Calculated properties

B1 Mn1 W1 (Pnma), double counting: fixed, kelvin: 600 by PBEsol+DMFT at 600 K with a fixed double counting, paramagnetic → paramagnetic DMFT band gap 0.0 eV, correlation-induced mass enhancement calculated with DMFT 2.5, γ per formula unit (DMFT) 22.5 mJ/(mol K²), largest screened local moment along one axis from paramagnetic DMFT 1.1 Bohr magnetons, largest equal-time local moment along one axis in DMFT 2.18 Bohr magnetons
Co2 Nb1 Zn1 (Fm-3m), double counting: fixed, kelvin: 600 by PBEsol+DMFT at 600 K with a fixed double counting, paramagnetic → paramagnetic DMFT band gap 0.0 eV, correlation-induced mass enhancement calculated with DMFT 1.6, γ per formula unit (DMFT) 17.5 mJ/(mol K²), largest screened local moment along one axis from paramagnetic DMFT 0.4 Bohr magnetons, largest equal-time local moment along one axis in DMFT 1.72 Bohr magnetons
F4 Mn1 Na1 (C2/c), double counting: following, kelvin: 600 by PBEsol+DMFT at 600 K, paramagnetic → paramagnetic DMFT band gap 4.0 eV, largest screened local moment along one axis from paramagnetic DMFT 3.9 Bohr magnetons, largest equal-time local moment along one axis in DMFT 3.98 Bohr magnetons
Cr1 H4 Ti1 (P4/mmm), double counting: fixed, kelvin: 600 by PBEsol+DMFT at 600 K with a fixed double counting, paramagnetic → paramagnetic DMFT band gap 0.0 eV, correlation-induced mass enhancement calculated with DMFT 3.0, γ per formula unit (DMFT) 29.9 mJ/(mol K²), local magnetic moment at long times in dynamical mean-field theory 1.7 Bohr magnetons, instantaneous local moment (DFT+DMFT) 2.60 Bohr magnetons
Cl6 Mn1 Nb1 (P312), u: 6.0, double counting: following, kelvin: 600 by PBEsol+DMFT at 600 K with U = 6 eV, paramagnetic → paramagnetic DMFT band gap 0.4 eV, largest screened local moment along one axis from paramagnetic DMFT 4.8 Bohr magnetons, largest equal-time local moment along one axis in DMFT 4.85 Bohr magnetons
Ni1 S6 Ta3 (Cm), double counting: fixed, kelvin: 600 by PBEsol+DMFT at 600 K with a fixed double counting, paramagnetic → paramagnetic DMFT band gap 0.0 eV, correlation-induced mass enhancement calculated with DMFT 1.7, γ per formula unit (DMFT) 33.5 mJ/(mol K²), largest screened local moment along one axis from paramagnetic DMFT 0.8 Bohr magnetons, largest equal-time local moment along one axis in DMFT 1.10 Bohr magnetons [measured: Ni1 S6 Ta3 (P6322): band gap = 0 eV (metallic, no gap)]
Co1 Pd2 Se4 (C2/m), double counting: fixed, kelvin: 600 by PBEsol+DMFT at 600 K with a fixed double counting, paramagnetic → paramagnetic DMFT band gap 0.0 eV, correlation-induced mass enhancement calculated with DMFT 1.3, γ per formula unit (DMFT) 13.8 mJ/(mol K²), largest screened local moment along one axis from paramagnetic DMFT 0.4 Bohr magnetons, largest equal-time local moment along one axis in DMFT 1.48 Bohr magnetons
rhombohedral CoZrF6 (R-3), double counting: following, kelvin: 1200 by PBEsol+DMFT at 1200 K, paramagnetic → paramagnetic DMFT band gap 5.0 eV, largest screened local moment along one axis from paramagnetic DMFT 2.9 Bohr magnetons, largest equal-time local moment along one axis in DMFT 2.95 Bohr magnetons
Cs1 Mn1 P1 (P4/nmm), double counting: following, kelvin: 600 by PBEsol+DMFT at 600 K, paramagnetic → paramagnetic DMFT band gap 0.6 eV, largest screened local moment along one axis from paramagnetic DMFT 4.5 Bohr magnetons, largest equal-time local moment along one axis in DMFT 4.56 Bohr magnetons
Co4 Cu3 Na1 O12 (Im-3), double counting: following, kelvin: 600 by PBEsol+DMFT at 600 K, paramagnetic → paramagnetic DMFT band gap 0.0 eV, correlation-induced mass enhancement calculated with DMFT 1.8, γ per formula unit (DMFT) 114.5 mJ/(mol K²), largest screened local moment along one axis from paramagnetic DMFT 0.6 Bohr magnetons, largest equal-time local moment along one axis in DMFT 1.46 Bohr magnetons
LaNi8 (R-3m), double counting: fixed, kelvin: 600 by PBEsol+DMFT at 600 K with a fixed double counting, paramagnetic → paramagnetic DMFT band gap 0.0 eV, correlation-induced mass enhancement calculated with DMFT 2.2, γ per formula unit (DMFT) 75.3 mJ/(mol K²), largest screened local moment along one axis from paramagnetic DMFT 0.6 Bohr magnetons, largest equal-time local moment along one axis in DMFT 1.05 Bohr magnetons
ScCrF5 (C2/c), double counting: following, kelvin: 600 by PBEsol+DMFT at 600 K, paramagnetic → paramagnetic DMFT band gap 3.7 eV, largest screened local moment along one axis from paramagnetic DMFT 3.9 Bohr magnetons, largest equal-time local moment along one axis in DMFT 3.95 Bohr magnetons
CdMnO2 (I-42d), double counting: following, kelvin: 600 by PBEsol+DMFT at 600 K, paramagnetic → paramagnetic DMFT band gap 1.1 eV, largest screened local moment along one axis from paramagnetic DMFT 4.8 Bohr magnetons, largest equal-time local moment along one axis in DMFT 4.83 Bohr magnetons
LiMnAs (Fddd), double counting: following, kelvin: 600 by PBEsol+DMFT at 600 K, paramagnetic → paramagnetic DMFT band gap 1.3 eV, largest screened local moment along one axis from paramagnetic DMFT 4.6 Bohr magnetons, largest equal-time local moment along one axis in DMFT 4.67 Bohr magnetons
TiCo2Ni (P4/mmm), kelvin: 600 by PBEsol+DMFT at 600 K, paramagnetic → paramagnetic DMFT band gap 0.0 eV
Ag1 Cu1 F6 K2 (Fm-3m), double counting: following, kelvin: 600 by PBEsol+DMFT at 600 K, paramagnetic → paramagnetic DMFT band gap 3.9 eV, largest screened local moment along one axis from paramagnetic DMFT 0.9 Bohr magnetons, largest equal-time local moment along one axis in DMFT 0.97 Bohr magnetons
As2 Cr4 Zr1 (P4_2/mnm), double counting: fixed, kelvin: 600 by PBEsol+DMFT at 600 K with a fixed double counting, paramagnetic → paramagnetic DMFT band gap 0.0 eV, correlation-induced mass enhancement calculated with DMFT 2.9, γ per formula unit (DMFT) 74.2 mJ/(mol K²), largest screened local moment along one axis from paramagnetic DMFT 1.5 Bohr magnetons, largest equal-time local moment along one axis in DMFT 2.59 Bohr magnetons
Fe1 Ge1 Mg1 (P4/nmm), double counting: fixed, kelvin: 600 by PBEsol+DMFT at 600 K with a fixed double counting, paramagnetic → paramagnetic DMFT band gap 0.0 eV, correlation-induced mass enhancement calculated with DMFT 3.7, γ per formula unit (DMFT) 32.8 mJ/(mol K²), largest screened local moment along one axis from paramagnetic DMFT 1.6 Bohr magnetons, largest equal-time local moment along one axis in DMFT 2.21 Bohr magnetons
Mg1 Mn2 O2 P2 Sr2 (I4/mmm), double counting: following, kelvin: 600 by PBEsol+DMFT at 600 K, paramagnetic → paramagnetic DMFT band gap 1.0 eV, largest screened local moment along one axis from paramagnetic DMFT 4.5 Bohr magnetons, largest equal-time local moment along one axis in DMFT 4.54 Bohr magnetons
Bi1 Ni9 (P4/mmm), double counting: fixed, kelvin: 600 by PBEsol+DMFT at 600 K with a fixed double counting, paramagnetic → paramagnetic DMFT band gap 0.0 eV, correlation-induced mass enhancement calculated with DMFT 2.0, γ per formula unit (DMFT) 142.3 mJ/(mol K²), largest screened local moment along one axis from paramagnetic DMFT 0.3 Bohr magnetons, largest equal-time local moment along one axis in DMFT 1.04 Bohr magnetons
Ba1 O6 Ru2 (P-31m), double counting: following, kelvin: 600 by PBEsol+DMFT at 600 K, paramagnetic → paramagnetic DMFT band gap 0.0 eV, largest screened local moment along one axis from paramagnetic DMFT 1.1 Bohr magnetons, largest equal-time local moment along one axis in DMFT 1.94 Bohr magnetons
Be3 Fe1 (I4/mmm), double counting: fixed, kelvin: 600 by PBEsol+DMFT at 600 K with a fixed double counting, paramagnetic → paramagnetic DMFT band gap 0.0 eV, correlation-induced mass enhancement calculated with DMFT 2.5, γ per formula unit (DMFT) 23.9 mJ/(mol K²), largest screened local moment along one axis from paramagnetic DMFT 0.7 Bohr magnetons, largest equal-time local moment along one axis in DMFT 1.65 Bohr magnetons
Fe2 Sc1 Si2 (I4/mmm), double counting: fixed, kelvin: 600 by PBEsol+DMFT at 600 K with a fixed double counting, paramagnetic → paramagnetic DMFT band gap 0.0 eV, correlation-induced mass enhancement calculated with DMFT 2.6, γ per formula unit (DMFT) 60.6 mJ/(mol K²), largest screened local moment along one axis from paramagnetic DMFT 1.3 Bohr magnetons, largest equal-time local moment along one axis in DMFT 2.07 Bohr magnetons
CaCu5-type LaCo5 (P6/mmm), double counting: fixed, kelvin: 600 by PBEsol+DMFT at 600 K with a fixed double counting, paramagnetic → paramagnetic DMFT band gap 0.0 eV, correlation-induced mass enhancement calculated with DMFT 2.5, γ per formula unit (DMFT) 107.1 mJ/(mol K²), largest screened local moment along one axis from paramagnetic DMFT 0.9 Bohr magnetons, largest equal-time local moment along one axis in DMFT 1.63 Bohr magnetons